First-principles data

Within rSCAN, cubic LaAlF6 (Fm-3m) (+1% uniaxial strain along [110]) is found to have a theoretical smallest direct gap of 7.310 eV.
tetragonal AuCd2AlTe4 (I-42m) was studied in DFT-r2SCAN, where its shear modulus (Hill average) equals 16.98 GPa, its Young's modulus (Hill average) equals 45.51 GPa, its elastic constant C11 equals 61.51 GPa, its elastic constant C12 equals 40.07 GPa and its elastic constant C13 equals 40.64 GPa.
Within TM, triclinic CaMgO4 (P-1) (P-1 order with 58% unlike pairs) is found to have a hole mass (harmonic mean over directions) of 2.117 m_e.
Within PET-OMAD-S (machine-learned potential), Hf3Zr2TaN6 (P3m1) is found to have a volume of 11.3 Å³ per atom.
Within rev-vdW-DF2, In2Ga2SSe3 (Pm) (-1.2% biaxial strain in the (001) plane) is found to have a volume of 26.1 Å³ per atom.
C14N2H6SeS (P1) was studied in r2SCAN+D3(BJ), where its theoretical smallest direct gap equals 1.754 eV.
Within PET-OMat-S (machine-learned potential), hexagonal La2PdNiPb2 (P-6m2) is found to have a volume of 25.3 Å³ per atom.
Ga2Al2NAs3 (P-4m2) (+2.25% biaxial strain in the (001) plane) was studied in DFT-r2SCAN, where its median energy of the optical transitions equals 4.769 eV, its energy relative to the unstrained cell equals 8.446 meV/atom and its mean in-plane stress, positive in tension equals 3.027 GPa.
Within rVV10, orthorhombic ordered HfBr2.5Cl0.5 (Amm2) is found to have a lowest optical phonon at the zone centre (negative if imaginary) of 53.13 cm⁻¹.
orthorhombic InGa2P2Sb (Imm2) (+1% biaxial strain in the (010) plane) was studied in DFT-r2SCAN, where its energy relative to the unstrained cell equals 2.031 meV/atom and its mean in-plane stress, positive in tension equals 1.389 GPa.
tetragonal CrFeAl (I4mm) was studied in r2SCAN-L (remark: doubtful: it includes the strain energy of another functional's geometry), where its formation energy equals -0.11 eV per atom.
Within DFT-r2SCAN, tetragonal Hf2ZrSnO8 (P-42m) is found to have an onset of strong absorption (10 per μm) of 4.876 eV, a reflectance at 589 nm of 14.39 %, a refractive index at 589 nm of 2.223, an extinction coefficient at 589 nm of 0.000, a refractive index at 193 nm of 2.764 and an extinction coefficient at 193 nm of 0.995.
Within SevenNet-l3i5 (machine-learned potential), trigonal BaAl2Hf2O8 (P-3) is found to have a formation energy of -3.17 eV per atom.
monoclinic MnFe3N4 (Pc) was studied in DFT-r2SCAN, where its density equals 6.179 g/cm³, its mean distance to the nearest neighbour equals 1.807 Å, its lattice constant a equals 5.139 Å, its lattice constant b equals 5.985 Å, its lattice constant c equals 5.144 Å and its β of the conventional cell equals 108.9 °.
monoclinic NiN4H6O4 (C2/m) was studied in HSE06+BSE, where its median energy of the optical transitions equals 7.862 eV.
Within DFT-r2SCAN, tetragonal Cd4Ag4Bi3Sb (I4mm) is found to have an elastic constant C33 of 93.61 GPa, an elastic constant C44 of 8.20 GPa, a Poisson's ratio (Hill average) of 0.424, a longitudinal speed of sound in a polycrystal of 2.781 km/s, a transverse speed of sound in a polycrystal of 1.011 km/s and an elastic Debye temperature of 118.4 K.
Within PBEsol0, monoclinic Na2HgSnSSe3 (Cm) is found to have a theoretical smallest direct gap of 2.196 eV.
Nb3TaVN5 (Cm) (-1% biaxial strain in the (001) plane) was studied in DFT-r2SCAN, where its longest distance from Nb to its first shell of neighbours equals 2.273 Å and its strain normal to the (001) plane equals 0.611 %.
tetragonal MoMn2Al5 (I4/mmm) was studied in SCAN+rVV10, where its magnetic moment equals 0.63 μB per atom.
monoclinic ordered Sn0.25Ge0.75Se0.5Te0.5 (Pm) (+6.75% shear strain between [010] and [001]) was studied in rev-vdW-DF2, where its mean distance to the nearest neighbour equals 2.700 Å, its shortest distance from Ge to its first shell of neighbours equals 2.569 Å and its longest distance from Ge to its first shell of neighbours equals 3.307 Å.
Within DFT-r2SCAN, monoclinic In3Ga5N7Sb (Pm) is found to have a volume of 15.6 Å³ per atom.
tetragonal Sr2Cu2BiSb (P-4m2) was studied in DFT-HSE06, where its elastic constant C33 equals 97.69 GPa, its elastic constant C44 equals 5.35 GPa, its Poisson's ratio (Hill average) equals 0.359, its longitudinal speed of sound in a polycrystal equals 3.149 km/s, its transverse speed of sound in a polycrystal equals 1.475 km/s and its elastic Debye temperature equals 165.1 K.
Within DFT-r2SCAN, trigonal SrRuTeO6 (P-31m) is found to have a formation energy of -1.58 eV per atom.
MgLa2CoCu (P4/mmm) (on the lattice of MgLa2CoAg) was studied in DFT-PBEsol, where its density of states within about 0.2 eV of the Fermi level equals 0.675 states/eV per atom and its largest spin moment on one atom equals 0.000 μB.
Re2S2SeTe (Pm) was studied in PET-OMAD-S (machine-learned potential) (remark: doubtful: it includes the strain energy of another functional's geometry), where its formation energy equals -0.25 eV per atom.
hexagonal ordered Cs2KSb0.5P0.5 (P-6m2) was studied in r2SCAN0, where its theoretical band gap equals 1.47 eV.
Within DFT-r2SCAN, monoclinic ordered In0.6Al0.4Sb0.6As0.4 (Cm) is found to have a formation energy of -0.32 eV per atom.
Within DFT-PBEsol, orthorhombic Ni6Cu5Al (Immm) is found to have a volume of 10.9 Å³ per atom.
Within DFT-r2SCAN, monoclinic Ca3MgZn2N2P2 (Pm) is found to have a formation energy of -0.92 eV per atom.
NbPtS2Se2 (R3m) (at 3 GPa) was studied in DFT (LDA), where its theoretical band gap equals 0.00 eV.
Within r2SCAN+rVV10, monoclinic ordered CrGaSe0.5S2.5 (Cm) (spins ferromagnetic) is found to have a lattice constant a of 18.41 Å, a lattice constant b of 3.623 Å, a lattice constant c of 5.935 Å, a density of 4.051 g/cm³, a mean distance to the nearest neighbour of 2.312 Å and a β of the conventional cell of 91.69 °.
Within MACE-MPA-0+D3(BJ) (machine-learned potential), cubic SiH4 (I-43m) (-0.8% biaxial strain in the (111) plane) is found to have an energy relative to the unstrained cell of 0.059 meV/atom and a mean in-plane stress, positive in tension of -0.098 GPa.